Relaxed structures from a DFT study of an ordered monolayer of the phosphonic acid C6H6F9O3P (R-PO(OH)2 → RPO3H* + H*, R = 1H,1H,2H,2H-perfluorohexyl, H* on a surface anion) on bare monoclinic HfO2(001)

They can include metastable forms, forms that only their symmetry keeps from distorting, and reference structures, such as a clean host or a free molecule. Many lattices were held, and may come from another functional. Learned potentials proposed many of the starting structures, and made any amorphous part.

A slab (6 C, 9 F, 6 H, 8 Hf, 19 O and 1 P atoms), relaxed in rev-vdW-DF2 with the first 6 atoms held:
49
Lattice="5.0895 0 0 0 5.1842 0 0 0 42" pbc="T T F"
O 4.043 3.686 1
O 1.29 1.035 1.263
Hf 2.806 4.949 1.895
Hf 0.106 2.399 2.099
O 1.55 3.67 2.667
O 3.633 1.3 2.998
O 3.935 3.964 3.577
O 0.872 1.6 3.997
Hf 2.474 2.81 4.464
Hf 4.748 0.222 4.826
O 1.241 4.176 5.293
O 3.183 1.304 5.746
O 3.602 3.85 6.163
O 0.442 0.976 6.674
Hf 2.072 4.96 7.107
Hf 4.309 2.373 7.469
O 0.842 3.568 7.943
O 2.761 1.314 8.377
O 3.19 3.944 8.8
O 0.013 1.566 9.301
Hf 1.651 2.736 9.736
Hf 3.975 0.152 10.149
O 0.496 4.173 10.633
H 1.465 0.238 10.887
O 2.164 0.971 10.867
O 3.036 3.412 11.363
O 4.495 1.322 11.923
H 0.293 3.949 12.359
P 3.787 2.574 12.456
O 4.85 3.55 13.12
H 1.868 1.548 13.34
C 2.679 2.142 13.794
H 2.237 3.066 14.198
H 3.924 0.466 14.464
C 3.415 1.351 14.883
H 4.175 1.976 15.374
F 1.542 5.146 15.387
C 2.437 0.873 15.937
F 1.678 1.924 16.407
F 3.714 4.209 16.658
C 3.148 0.182 17.141
F 4.155 1.009 17.561
F 1.28 4.162 17.996
C 2.272 5.016 18.384
F 1.709 0.974 18.875
F 3.68 3.227 19.185
C 3.037 4.348 19.576
F 3.936 0.019 20.11
F 2.133 4.019 20.527

A slab (6 C, 9 F, 6 H, 8 Hf, 19 O and 1 P atoms), relaxed in rev-vdW-DF2 with the first 6 atoms held:
49
Lattice="5.0895 0 0 0 5.1842 0 0 0 42" pbc="T T F"
O 4.043 3.686 1
O 1.29 1.035 1.263
Hf 2.806 4.949 1.895
Hf 0.106 2.399 2.099
O 1.55 3.67 2.667
O 3.633 1.3 2.998
O 3.935 3.964 3.577
O 0.872 1.599 3.997
Hf 2.474 2.809 4.464
Hf 4.749 0.222 4.826
O 1.241 4.174 5.294
O 3.183 1.303 5.746
O 3.602 3.849 6.164
O 0.442 0.975 6.674
Hf 2.07 4.957 7.108
Hf 4.308 2.37 7.47
O 0.841 3.565 7.946
O 2.76 1.311 8.377
O 3.189 3.939 8.802
O 0.013 1.559 9.301
Hf 1.653 2.727 9.738
Hf 3.978 0.145 10.151
O 0.495 4.164 10.637
H 1.465 0.227 10.887
O 2.165 0.959 10.867
O 3.033 3.393 11.367
O 4.499 1.309 11.926
H 0.285 3.941 12.347
P 3.789 2.559 12.46
O 4.852 3.541 13.116
H 1.965 1.404 13.376
C 2.692 2.113 13.806
H 2.142 3.008 14.131
H 4.14 0.679 14.621
C 3.478 1.49 14.968
H 4.103 2.249 15.463
F 1.892 4.965 15.476
C 2.534 0.898 15.998
F 1.541 1.795 16.325
F 4.208 4.711 16.94
C 3.275 0.471 17.302
F 3.932 1.574 17.779
F 1.827 3.916 18.041
C 2.417 5.071 18.466
F 1.446 0.787 18.803
F 4.229 3.895 19.539
C 3.204 4.742 19.78
F 3.688 0.683 20.347
F 2.35 4.152 20.648

A slab (6 C, 9 F, 6 H, 8 Hf, 19 O and 1 P atoms), relaxed in rev-vdW-DF2 with the first 6 atoms held:
49
Lattice="5.0895 0 0 0 5.1842 0 0 0 42" pbc="T T F"
O 4.043 3.686 1
O 1.29 1.035 1.263
Hf 2.806 4.949 1.895
Hf 0.106 2.399 2.099
O 1.55 3.67 2.667
O 3.633 1.3 2.998
O 3.937 3.966 3.573
O 0.865 1.605 4.008
Hf 2.48 2.806 4.461
Hf 4.748 0.217 4.831
O 1.252 4.183 5.28
O 3.178 1.299 5.749
O 3.609 3.841 6.153
O 0.424 0.946 6.703
Hf 2.075 4.944 7.1
Hf 4.312 2.376 7.474
O 0.867 3.526 7.908
O 2.744 1.311 8.378
O 3.194 3.96 8.788
O 5.039 1.637 9.353
Hf 1.668 2.689 9.724
Hf 3.861 0.211 10.165
O 0.535 4.257 10.607
O 2.162 1.033 10.851
H 1.19 5.01 10.855
O 3.087 3.511 11.339
O 4.506 1.413 11.999
P 3.617 2.567 12.482
H 1.826 1.46 12.663
H 0.286 3.968 13.193
O 2.353 2.021 13.296
C 4.458 3.602 13.683
H 3.803 4.47 13.868
H 0.338 1.996 14.81
C 4.775 2.865 14.988
F 1.571 4.282 15.407
H 3.854 2.51 15.473
C 0.396 3.788 15.959
F 4.7 4.889 16.239
F 1.68 2.092 16.979
C 0.762 3.067 17.294
F 4.72 2.457 17.765
F 2.509 4.517 18.009
C 1.35 3.941 18.444
F 0.458 4.925 18.765
F 2.507 2.135 19.553
C 1.67 3.173 19.771
F 0.535 2.709 20.339
F 2.263 4.034 20.628

A slab (6 C, 9 F, 6 H, 8 Hf, 19 O and 1 P atoms), relaxed in rev-vdW-DF2 with the first 6 atoms held:
49
Lattice="5.0895 0 0 0 5.1842 0 0 0 42" pbc="T T F"
O 4.043 3.686 1
O 1.29 1.035 1.263
Hf 2.806 4.949 1.895
Hf 0.106 2.399 2.099
O 1.55 3.67 2.667
O 3.633 1.3 2.998
O 3.931 3.965 3.583
O 0.88 1.588 3.987
Hf 2.471 2.806 4.466
Hf 4.744 0.228 4.827
O 1.219 4.149 5.311
O 3.198 1.319 5.741
O 3.597 3.866 6.177
O 0.472 1.003 6.656
Hf 2.045 4.933 7.115
Hf 4.331 2.388 7.472
O 0.809 3.622 8.017
O 2.83 1.227 8.384
O 3.187 3.843 8.824
O 0.105 1.601 9.266
Hf 1.638 2.717 9.918
Hf 3.985 0.148 9.969
O 0.8 4.558 10.574
H 1.445 0.086 10.877
O 2.645 1.237 10.941
O 3.439 3.852 11.457
O 0.383 2.267 11.773
H 2.889 1.562 12.548
P 4.35 3.059 12.454
H 0.558 4.898 13.199
O 3.402 2.076 13.262
C 4.973 4.185 13.703
H 4.112 4.756 14.089
H 1.48 2.89 14.471
C 0.598 3.44 14.838
H 5.009 2.716 15.314
F 2.011 0.104 15.368
C 1.062 4.42 15.896
F 0.015 0.023 16.323
F 2.863 3.122 16.695
C 1.697 3.706 17.13
F 0.844 2.71 17.525
F 2.892 0.381 18.013
C 2.012 4.588 18.378
F 0.861 5.172 18.823
F 3.747 3.156 19.249
C 2.624 3.821 19.597
F 1.735 2.941 20.106
F 2.935 4.725 20.553

A slab (12 C, 18 F, 12 H, 24 Hf, 54 O and 2 P atoms), relaxed in rev-vdW-DF2 with the first 18 atoms held:
122
Lattice="-10.179 5.1842 0 -5.0895 -5.1842 0 0 0 42" pbc="T T F"
O -11.226 -1.498 1
O -6.136 -1.498 1
O -11.226 3.686 1
O -13.978 1.035 1.263
O -8.889 1.035 1.263
O -3.799 1.035 1.263
Hf -12.462 -0.235 1.895
Hf -7.373 -0.235 1.895
Hf -2.283 -0.235 1.895
Hf -4.983 -2.785 2.099
Hf -10.072 2.399 2.099
Hf -4.983 2.399 2.099
O -8.629 -1.515 2.667
O -3.539 -1.515 2.667
O -8.629 3.67 2.667
O -6.546 -3.885 2.998
O -11.635 1.299 2.998
O -6.546 1.299 2.998
O -11.319 -1.204 3.547
O -6.243 -1.23 3.578
O -11.324 3.968 3.561
O -4.214 -3.58 3.99
O -9.329 1.643 4.029
O -4.258 1.633 4.072
Hf -2.599 -2.377 4.445
Hf -7.682 2.81 4.444
Hf -7.708 -2.368 4.492
Hf -5.423 -4.962 4.824
Hf -10.514 0.22 4.813
Hf -5.45 0.183 4.86
O -8.876 -0.901 5.237
O -3.814 -0.999 5.265
O -8.904 4.193 5.269
O -12.068 1.318 5.729
O -7.006 -3.896 5.782
O -7.014 1.314 5.763
O -11.618 -1.34 6.085
O -1.448 -1.33 6.134
O -6.574 -1.361 6.165
O -4.618 -4.205 6.647
O -4.766 0.763 6.783
O -9.803 0.885 6.803
Hf -13.107 -0.148 7.034
Hf -3.018 -0.256 7.1
Hf -8.182 -0.317 7.171
Hf -5.898 2.338 7.399
Hf -5.85 -2.837 7.487
Hf -10.864 2.478 7.488
O -9.12 -2.054 7.581
O -4.161 -1.721 7.902
O -9.244 3.67 7.921
O -12.373 1.329 8.4
O -7.442 1.263 8.401
O -7.404 -3.965 8.489
O -11.956 -1.194 8.636
O -1.827 -1.272 8.724
O -6.855 -1.348 8.783
O -4.947 -3.647 9.273
O -5.238 1.774 9.385
O -9.213 -0.572 9.536
O -10.113 1.951 9.458
Hf -8.582 -2.462 9.646
Hf -3.426 -2.405 9.792
Hf -8.403 3.003 9.787
Hf -11.063 0.265 9.874
Hf -1.006 0.044 10.035
Hf -6.429 0.237 9.966
O -4.421 -0.532 10.244
O -9.526 4.359 10.654
O -12.584 1.297 10.949
O -7.054 -3.482 11.067
O -7.781 1.385 11.083
O -11.782 -1.408 11.183
H -4.082 -0.399 11.157
O -2.206 -1.181 11.303
H -8.526 0.848 11.481
O -6.703 -1.064 11.611
H -13.138 0.854 11.621
O -9.435 -2.346 11.692
O -4.709 -2.724 11.77
O -10.103 0.155 11.933
P -6.198 -2.486 11.972
H -1.806 -1.785 11.955
P -10.512 -1.327 12.109
H -2.657 0.543 13.283
F -10.329 4.986 13.459
H -5.386 1.436 13.621
C -6.712 -2.751 13.688
H -7.551 -2.052 13.823
C -10.928 -1.628 13.835
H -7.117 1.787 13.804
H -11.787 -0.989 14.096
C -2.1 1.034 14.097
C -6.113 2.082 14.142
F -10.285 2.305 14.14
H -5.894 -2.405 14.337
F -2.466 -1.736 14.279
H -10.06 -1.257 14.408
C -0.98 0.114 14.526
H -2.779 1.13 14.959
C -1.509 -1.226 15.128
F -5.183 -0.407 15.392
F -7.388 -0.086 15.382
C -10.621 2.843 15.353
F -5.276 -4.469 15.481
C -5.979 1.804 15.626
F -12.258 1.15 15.825
F -9.502 3.382 15.917
C -6.211 0.306 15.971
F -4.703 2.138 16.06
F -10.145 0.69 16.232
F -2.116 -0.941 16.322
C -11.087 1.665 16.269
F -6.86 2.559 16.367
F -7.06 -2.301 17.007
F -4.931 -2.061 17.513
C -6.29 -0.074 17.483
F -11.236 2.065 17.546
C -6.176 -1.609 17.771
F -7.489 0.35 17.973
F -5.284 0.544 18.166
F -6.459 -1.836 19.069

A slab (12 C, 18 F, 12 H, 24 Hf, 54 O and 2 P atoms), relaxed in rev-vdW-DF2 with the first 18 atoms held:
122
Lattice="-10.179 5.1842 0 -5.0895 -5.1842 0 0 0 42" pbc="T T F"
O -11.226 -1.498 1
O -6.136 -1.498 1
O -11.226 3.686 1
O -13.978 1.035 1.263
O -8.889 1.035 1.263
O -3.799 1.035 1.263
Hf -12.462 -0.235 1.895
Hf -7.373 -0.235 1.895
Hf -2.283 -0.235 1.895
Hf -4.983 -2.785 2.099
Hf -10.072 2.399 2.099
Hf -4.983 2.399 2.099
O -8.629 -1.515 2.667
O -3.539 -1.515 2.667
O -8.629 3.67 2.667
O -6.546 -3.885 2.998
O -11.635 1.299 2.998
O -6.546 1.299 2.998
O -11.314 -1.202 3.541
O -6.242 -1.228 3.572
O -11.322 3.968 3.56
O -4.224 -3.568 4.008
O -9.329 1.646 4.032
O -4.265 1.645 4.082
Hf -2.595 -2.378 4.444
Hf -7.675 2.808 4.44
Hf -7.705 -2.367 4.492
Hf -5.423 -4.969 4.83
Hf -10.512 0.219 4.816
Hf -5.45 0.179 4.857
O -3.796 -0.975 5.245
O -8.864 -0.89 5.234
O -8.89 4.203 5.249
O -12.071 1.315 5.73
O -7.012 -3.897 5.794
O -7.009 1.312 5.766
O -6.559 -1.365 6.149
O -11.605 -1.341 6.069
O -1.444 -1.339 6.132
O -4.648 -4.262 6.682
O -4.773 0.739 6.801
O -9.801 0.882 6.815
Hf -13.105 -0.166 7.032
Hf -3.025 -0.269 7.096
Hf -8.164 -0.306 7.167
Hf -5.864 2.35 7.389
Hf -5.855 -2.841 7.479
Hf -10.877 2.471 7.489
O -9.086 -2.058 7.563
O -4.121 -1.798 7.819
O -9.213 3.605 7.89
O -12.347 1.285 8.398
O -7.424 1.282 8.413
O -7.41 -3.98 8.524
O -11.942 -1.21 8.605
O -6.871 -1.342 8.748
O -1.828 -1.275 8.725
O -4.987 -3.608 9.316
O -5.23 1.839 9.38
O -9.262 -0.552 9.512
O -10.115 2.001 9.513
Hf -8.586 -2.419 9.67
Hf -8.297 2.852 9.702
Hf -3.509 -2.276 9.827
Hf -11.082 0.284 9.852
Hf -1.086 0.096 9.999
Hf -6.27 0.171 9.969
O -4.47 -0.576 10.149
O -9.408 4.45 10.601
H -13.876 0.005 10.889
O -12.687 1.265 10.933
O -7.082 -3.511 11.124
O -11.829 -1.424 11.127
O -7.718 1.351 11.084
O -2.117 -1.207 11.266
H -8.451 0.793 11.455
O -6.791 -1.095 11.571
O -9.472 -2.304 11.707
O -4.74 -2.686 11.836
O -10.214 0.175 11.928
H -12.534 1.472 11.875
P -6.234 -2.476 12.001
P -10.587 -1.32 12.091
H -2.566 -1.021 12.108
F -0.262 -0.119 13.401
H -2.812 0.677 13.405
H -5.459 1.45 13.614
C -6.764 -2.678 13.723
H -7.602 -1.974 13.83
C -11.041 -1.619 13.806
H -7.193 1.767 13.817
H -11.922 -1.001 14.044
F -10.443 2.344 13.987
C -6.191 2.09 14.137
C -7.251 -4.058 14.173
F -2.572 -1.643 14.277
H -5.947 -2.32 14.364
H -10.195 -1.219 14.391
C -1.039 0.171 14.512
C -1.562 -1.178 15.095
H -2.765 1.239 15.087
C -10.685 2.865 15.227
F -5.285 -4.452 15.449
F -5.191 -0.355 15.426
F -7.401 -0.078 15.446
C -6.028 1.843 15.622
F -9.519 3.373 15.722
F -12.308 1.181 15.758
C -6.224 0.351 16.006
F -4.751 2.212 16.028
F -10.181 0.701 16.062
C -11.113 1.682 16.154
F -2.108 -0.922 16.323
F -6.908 2.597 16.367
F -6.975 -2.256 17.129
F -11.198 2.065 17.441
C -6.271 0.006 17.528
F -4.845 -1.935 17.581
C -6.098 -1.515 17.854
F -7.478 0.399 18.025
F -5.279 0.677 18.181
F -6.343 -1.712 19.164

A slab (12 C, 18 F, 12 H, 24 Hf, 54 O and 2 P atoms), relaxed in rev-vdW-DF2 with the first 18 atoms held:
122
Lattice="-10.179 5.1842 0 -5.0895 -5.1842 0 0 0 42" pbc="T T F"
O -11.226 -1.498 1
O -6.136 -1.498 1
O -11.226 3.686 1
O -13.978 1.035 1.263
O -8.889 1.035 1.263
O -3.799 1.035 1.263
Hf -12.462 -0.235 1.895
Hf -7.373 -0.235 1.895
Hf -2.283 -0.235 1.895
Hf -4.983 -2.785 2.099
Hf -10.072 2.399 2.099
Hf -4.983 2.399 2.099
O -8.629 -1.515 2.667
O -3.539 -1.515 2.667
O -8.629 3.67 2.667
O -6.546 -3.885 2.998
O -11.635 1.299 2.998
O -6.546 1.299 2.998
O -11.34 -1.212 3.574
O -6.235 -1.22 3.554
O -11.329 3.965 3.581
O -4.219 -3.584 4.009
O -9.326 1.619 4.015
O -4.22 1.604 3.999
Hf -7.693 -2.379 4.441
Hf -2.601 -2.386 4.474
Hf -7.707 2.814 4.468
Hf -5.41 -4.98 4.841
Hf -10.544 0.231 4.833
Hf -5.427 0.216 4.817
O -8.934 -0.984 5.239
O -3.826 -0.999 5.268
O -8.922 4.18 5.313
O -6.993 -3.893 5.743
O -7.006 1.293 5.744
O -12.111 1.29 5.774
O -6.571 -1.355 6.101
O -1.464 -1.362 6.176
O -11.664 -1.347 6.152
O -4.645 -4.222 6.71
O -4.66 0.948 6.673
O -9.771 0.959 6.709
Hf -8.13 -0.251 7.046
Hf -13.165 -0.212 7.14
Hf -2.989 -0.216 7.068
Hf -5.877 -2.807 7.443
Hf -5.891 2.355 7.461
Hf -10.905 2.393 7.571
O -9.334 -1.684 7.837
O -4.252 -1.598 7.891
O -9.295 3.585 7.971
O -7.393 -3.891 8.369
O -7.463 1.267 8.381
O -12.518 1.334 8.489
O -7.024 -1.27 8.66
O -12.007 -1.242 8.783
O -1.896 -1.185 8.79
O -5.128 1.576 9.323
O -5.112 -3.502 9.359
O -10.109 1.654 9.406
Hf -8.56 -2.467 9.677
Hf -3.46 -2.361 9.657
Hf -8.403 2.763 9.833
Hf -6.391 0.151 9.99
Hf -11.159 0.085 10.227
Hf -1.228 0.274 10.175
O -9.634 -1.025 10.522
O -4.589 -0.837 10.604
O -9.662 4.315 10.636
H -3.914 -0.06 10.79
O -2.961 1.054 10.846
O -7.545 1.333 10.996
O -7.085 -1.662 11.201
O -13.086 1.393 11.185
O -2.006 -1.565 11.346
H -14.191 -0.426 11.315
O -12.354 -1.247 11.383
O -5.731 -3.704 12.037
O -10.78 1.43 12.001
H -6.846 3.284 11.975
P -12.075 2.23 12.061
P -6.651 -2.543 12.426
H -3.297 1.482 12.626
H -7.511 0.092 13.092
O -7.94 -3.038 13.213
H -5.093 -0.924 13.155
C -5.972 -1.393 13.624
H -3.432 -2.294 13.718
H -1.075 -0.935 13.724
C -12.585 2.496 13.759
F -5.318 1.315 13.95
C -7.028 -0.326 13.992
F -8.005 2.361 13.981
H -12.612 1.533 14.285
F -11.012 -1.291 14.355
C -11.632 3.501 14.441
H -5.642 -1.948 14.515
H -7.814 -0.756 14.632
C -6.354 0.805 14.73
H -10.765 2.987 14.883
F -3.263 -0.249 14.959
C -7.245 2.033 15.075
F -5.672 -4.363 15.323
C -11.52 -1.873 15.488
C -2.191 -0.92 15.521
F -13.422 -0.436 15.465
F -5.804 0.357 15.911
F -8.102 1.688 16.088
F -7.745 -3.062 16.21
C -12.344 -0.774 16.219
F -10.487 -2.214 16.307
C -1.328 0.145 16.261
F -11.572 0.33 16.373
F -2.707 -1.783 16.465
C -7.21 -3.969 17.081
F -10.647 4.67 17.098
F -12.76 -1.178 17.432
F -5.258 -2.639 17.487
F -3.131 0.614 17.771
C -6.348 -3.16 18.102
F -7.093 -2.145 18.594
F -5.944 -3.935 19.129

A slab (6 C, 9 F, 6 H, 16 Hf, 35 O and 1 P atoms), relaxed in rev-vdW-DF2 with the first 12 atoms held:
73
Lattice="10.179 0 0 0 5.1842 0 0 0 42" pbc="T T F"
O 4.043 3.686 1
O 9.132 3.686 1
O 1.29 1.035 1.263
O 6.38 1.035 1.263
Hf 2.806 4.949 1.895
Hf 7.896 4.949 1.895
Hf 0.106 2.399 2.099
Hf 5.196 2.399 2.099
O 1.55 3.67 2.667
O 6.64 3.67 2.667
O 3.633 1.3 2.998
O 8.723 1.3 2.998
O 3.93 3.967 3.574
O 9.022 3.962 3.575
O 0.887 1.572 3.977
O 5.962 1.6 3.991
Hf 2.478 2.795 4.46
Hf 7.563 2.811 4.472
Hf 4.745 0.229 4.828
Hf 9.833 0.223 4.821
O 1.2 4.121 5.323
O 6.328 4.178 5.294
O 8.275 1.29 5.745
O 3.18 1.299 5.75
O 3.587 3.847 6.136
O 8.691 3.834 6.161
O 0.472 1.023 6.637
O 5.554 1.022 6.65
Hf 2.035 4.915 7.089
Hf 7.176 4.992 7.085
Hf 4.338 2.407 7.478
Hf 9.431 2.383 7.508
O 5.882 3.673 7.941
O 0.767 3.662 8.076
O 2.753 1.242 8.381
O 7.829 1.387 8.387
O 3.208 3.861 8.728
O 8.257 4.026 8.765
O 0.081 1.45 9.275
O 5.144 1.616 9.305
Hf 6.744 2.856 9.747
Hf 1.705 2.625 9.752
Hf 3.829 0.255 9.995
Hf 8.781 0.327 10.182
O 5.37 4.237 10.734
O 7.44 1.437 10.96
O 2.913 1.665 10.982
O 2.224 4.372 11.034
O 0.281 3.058 11.335
O 7.834 3.964 11.297
H 5.942 4.575 11.461
H 8.382 3.293 11.75
O 0.003 0.321 11.809
P 0.943 4.316 11.942
H 2.907 2.619 12.963
F 5.422 2.543 13.316
F 4.112 4.995 13.393
C 1.412 4.094 13.662
C 2.64 3.18 13.876
F 8.059 2.416 14.048
F 6.72 4.871 14.072
H 1.56 5.095 14.099
H 0.522 3.675 14.155
C 3.835 3.995 14.316
C 5.128 3.146 14.51
H 2.44 2.446 14.671
C 6.401 3.91 14.989
C 7.679 3.029 15.191
F 4.85 2.169 15.434
F 3.564 4.641 15.51
F 8.693 3.846 15.588
F 7.49 2.095 16.145
F 6.149 4.509 16.19

A slab (6 C, 9 F, 6 H, 16 Hf, 35 O and 1 P atoms), relaxed in rev-vdW-DF2 with the first 12 atoms held:
73
Lattice="10.179 0 0 0 5.1842 0 0 0 42" pbc="T T F"
O 4.043 3.686 1
O 9.132 3.686 1
O 1.29 1.035 1.263
O 6.38 1.035 1.263
Hf 2.806 4.949 1.895
Hf 7.896 4.949 1.895
Hf 0.106 2.399 2.099
Hf 5.196 2.399 2.099
O 1.55 3.67 2.667
O 6.64 3.67 2.667
O 3.633 1.3 2.998
O 8.723 1.3 2.998
O 3.934 3.966 3.572
O 9.016 3.964 3.582
O 0.879 1.587 3.98
O 5.965 1.592 3.99
Hf 2.48 2.8 4.459
Hf 7.559 2.81 4.474
Hf 4.748 0.224 4.828
Hf 9.834 0.232 4.821
O 1.219 4.156 5.289
O 6.317 4.163 5.305
O 3.187 1.294 5.741
O 8.258 1.29 5.764
O 3.59 3.836 6.14
O 8.684 3.826 6.173
O 0.457 1.024 6.629
O 5.565 1.025 6.658
Hf 2.033 4.935 7.076
Hf 7.18 4.976 7.095
Hf 4.336 2.393 7.479
Hf 9.391 2.36 7.523
O 0.753 3.641 7.984
O 5.863 3.692 7.969
O 2.771 1.279 8.354
O 7.885 1.241 8.45
O 3.166 3.906 8.716
O 8.243 3.916 8.808
O 0.156 1.411 9.256
O 5.168 1.615 9.347
Hf 1.716 2.688 9.699
Hf 6.544 3.052 9.847
Hf 3.828 0.243 10.04
Hf 8.903 0.245 10.093
O 5.208 4.204 10.724
O 0.036 3.63 10.797
O 2.817 1.686 10.964
O 7.714 1.696 11.017
O 2.25 4.359 11.173
O 7.668 4.251 11.355
H 8.12 2.226 11.734
P 0.851 4.491 11.846
O 0.091 0.629 11.879
H 6.987 4.741 11.855
H 2.557 2.402 12.906
F 4.964 2.46 13.327
H 0.033 3.083 13.543
C 0.919 3.738 13.494
F 3.522 4.9 13.617
C 2.183 2.918 13.808
F 6.178 4.777 14.1
F 7.558 2.33 14.163
H 0.754 4.543 14.229
C 3.287 3.776 14.388
C 4.635 3.003 14.541
H 1.952 2.15 14.563
C 5.867 3.825 15.035
C 7.173 2.996 15.282
F 4.425 1.98 15.432
F 8.167 3.855 15.62
F 2.924 4.247 15.642
F 5.568 4.446 16.21
F 7.016 2.107 16.281

A slab (6 C, 9 F, 6 H, 16 Hf, 35 O and 1 P atoms), relaxed in rev-vdW-DF2 with the first 12 atoms held:
73
Lattice="5.0895 0 0 0 10.3684 0 0 0 42" pbc="T T F"
O 4.043 3.686 1
O 4.043 8.87 1
O 1.29 1.035 1.263
O 1.29 6.219 1.263
Hf 2.806 4.949 1.895
Hf 2.806 10.133 1.895
Hf 0.106 2.399 2.099
Hf 0.106 7.583 2.099
O 1.55 3.67 2.667
O 1.55 8.854 2.667
O 3.633 1.3 2.998
O 3.633 6.484 2.998
O 3.937 3.968 3.56
O 3.935 9.149 3.583
O 0.866 1.6 4.012
O 0.861 6.795 4.003
Hf 2.484 2.803 4.453
Hf 2.482 7.985 4.473
Hf 4.764 0.204 4.841
Hf 4.737 5.408 4.818
O 1.239 4.184 5.266
O 1.268 9.362 5.305
O 3.183 1.282 5.744
O 3.154 6.451 5.725
O 3.593 3.819 6.118
O 3.634 8.998 6.179
O 0.412 0.929 6.719
O 0.431 6.172 6.687
Hf 2.08 4.988 7.041
Hf 2.102 10.135 7.124
Hf 4.265 2.345 7.462
Hf 4.398 7.609 7.548
O 0.757 3.625 7.897
O 0.963 8.708 7.965
O 2.633 1.387 8.346
O 2.842 6.476 8.379
O 3.142 3.954 8.681
O 3.301 9.191 8.811
O 5.024 1.647 9.361
O 0.069 6.808 9.462
Hf 1.603 2.759 9.591
Hf 1.809 7.953 9.855
Hf 3.89 5.342 9.997
Hf 4.141 0.005 10.336
O 0.608 4.368 10.646
O 0.595 9.332 10.611
H 1.278 5.071 10.919
O 2.521 6.329 10.962
O 2.245 1.31 11.052
O 3.129 3.546 11.257
O 3.047 8.93 11.403
P 3.142 2.183 12.016
H 3.494 8.278 11.971
O 4.451 1.399 12.1
H 0.955 3.845 12.972
F 0.84 6.258 13.365
C 2.365 2.305 13.648
H 1.767 1.381 13.716
F 3.376 4.934 13.703
C 1.461 3.524 13.896
F 0.845 8.917 13.858
F 3.227 7.522 14.138
H 3.159 2.227 14.407
C 2.252 4.687 14.466
H 0.681 3.275 14.632
C 1.423 6.006 14.58
C 2.2 7.288 15.015
C 1.355 8.604 15.068
F 0.429 5.785 15.499
F 2.173 9.617 15.458
F 2.71 4.373 15.735
F 0.348 8.503 15.962
F 2.721 7.089 16.259

A slab (16 Hf and 32 O atoms), relaxed in rev-vdW-DF2 with the first 12 atoms held:
48
Lattice="10.179 0 0 0 5.1842 0 0 0 42" pbc="T T F"
O 4.043 3.686 1
O 9.132 3.686 1
O 1.29 1.035 1.263
O 6.38 1.035 1.263
Hf 2.806 4.949 1.895
Hf 7.896 4.949 1.895
Hf 0.106 2.399 2.099
Hf 5.196 2.399 2.099
O 1.55 3.67 2.667
O 6.64 3.67 2.667
O 3.633 1.3 2.998
O 8.723 1.3 2.998
O 3.922 3.968 3.608
O 9.021 3.953 3.572
O 6.007 1.538 3.908
O 0.913 1.529 4.006
Hf 7.541 2.794 4.446
Hf 2.485 2.789 4.497
Hf 9.871 0.172 4.84
Hf 4.75 0.259 4.811
O 6.256 4.105 5.354
O 1.119 3.978 5.452
O 8.345 1.302 5.699
O 3.305 1.374 5.701
O 8.647 3.848 6.105
O 3.497 3.872 6.249
O 5.75 1.229 6.489
O 0.459 0.866 6.764
Hf 7.12 4.982 7.086
Hf 1.909 4.688 7.293
Hf 9.371 2.392 7.365
Hf 4.46 2.4 7.466
O 5.566 4.061 8.029
O 2.988 1.037 8.229
O 0.765 3.301 8.243
O 8.154 1.16 8.393
O 8.089 3.767 8.559
O 3.188 3.61 9.007
O 5.479 1.502 9.108
O 0.539 0.778 9.743
Hf 2.093 1.961 9.76
Hf 4.59 4.981 9.789
Hf 8.941 5.067 10.025
Hf 7.104 2.552 10.094
O 5.721 3.795 10.818
O 3.273 0.918 10.866
O 8.786 3.368 10.933
O 7.593 0.874 10.991
